HSE06 predicts that Ir7NiSn2Ge2 [Cm] (remark: doubtful: it includes the strain energy of another functional's geometry) has a mixing energy relative to Ir7NiGe4 and Ir7NiSn4 in the C2/m structure of 8.463 meV atom⁻¹. HSE06 gives Ir7NiSnGe3 [Cm] (remark: doubtful: it includes the strain energy of another functional's geometry) a mixing energy relative to Ir7NiGe4 and Ir7NiSn4 in the C2/m structure of 17.86 meV atom⁻¹.